Simulation summary

Calculations on randomly placed interstitial O atoms in TiSi2 in Cmcm (6.1 per 100 lattice sites, begun on the site that a later DFT search found) with r²SCAN on PBEsol geometries yield a ΔE per interstitial, started instead from the MLIP-selected site of 0.13 eV.